Computed values

- SnAgTe<sub>2</sub> (R-3m, no. 166): r2SCAN meta-GGA Ag d-band centre (occupied states only) -4.23 eV
- AgBiTe<sub>2</sub> (silver bismuth ditelluride) (R-3m, no. 166): r2SCAN meta-GGA Ag d-band centre (occupied states only) -4.08 eV
- PdPt2Ag (R-3m): r2SCAN meta-GGA Ag d-band centre (occupied states only) -4.44 eV
- PbAgLi<sub>2</sub> (F-43m, no. 216): r2SCAN meta-GGA Ag d-band centre (occupied states only) -4.94 eV